Computed values

Task: estimate the BEEF-vdW on rescaled rev-vdW-DF2 geometries result for a single substitutional Mo impurity in the surface plane of Rh(111) (remark: the same calculation in rev-vdW-DF2 missed its lab check on pure metals).
Answer: E_f(Mo_Rh) with respect to solid Mo and Rh -0.50 eV and seg. energy (ref. like site at depth 4.3 Å, negative favors this site) 0.46 eV

Task: estimate the r2SCAN+rVV10 result for the band of the Mo-C stretch of C bonded to Mo and O (the higher in wavenumber of 2 such; one mode per cell) at the reacting site after the step Mo(CO)6 → Mo(CO)5* + CO on β-Si3N4(0001) with NH2 and NH coverages of 6.0 and 6.0 nm⁻² (simulation cell of 1.5 nm²) (remark: such values missed their lab check in r2SCAN+rVV10; the product may have lower forms).
Answer: harmonic frequency 475 cm⁻¹ and harmonic wavenumber after deuteration (H → D) 475 cm⁻¹

Q: What does CCSD(T)//ωB97X-D3(BJ) give for the gas-phase dissociative ionization e⁻ + AlMe(tBu) → Al(tBu)⁺ + CH3 + 2 e⁻ (remark: not checked against measurements)?
A: The thermodynamic threshold (T = 0 K) is 8.97 eV.

Task: estimate the PBEsol result for a supported Ag_4 cluster on hydroxylated α-Al2O3(0001) at a bridging-OH density of 15.3 nm⁻² (not reacted with the substrate) (remark: the same calculation in r2SCAN+rVV10 missed its lab check; the flat form isn't level).
Answer: energy of the heaped or upright form less the flat-lying form -0.22 eV